cadmium telluromolybdate (P4̄2₁m, no. 113), tellurium antisite on the cadmium site by r²SCAN+rVV10 with HSE06 band edges (remark: further charges may be stable) → (+4/+2) CTL above the VBM 1.54 eV, (+4/+2) CTL below the CBM 2.79 eV
orthorhombic lutetium molybdate, lutetium self-interstitial by r²SCAN with HSE06 band edges → (+3/+2) CTL above the VBM 3.34 eV, (+3/+2) CTL below the CBM 2.15 eV, (+2/+1) CTL above the VBM 4.21 eV, (+2/+1) CTL below the CBM 1.27 eV, (+1/0) CTL above the VBM 4.76 eV, (+1/0) CTL below the CBM 0.72 eV
YMgInS₄ (Imma, no. 74), aluminum replacing magnesium by r²SCAN with HSE06 band edges (remark: further charges may be stable) → (+1/0) CTL above the VBM 1.70 eV, (+1/0) CTL below the CBM 0.02 eV
chalcopyrite cadmium germanium diarsenide, arsenic antisite on the cadmium site by DD-RSH-CAM → (+1/0) CTL above the VBM 0.59 eV, (+1/0) CTL below the CBM 0.00 eV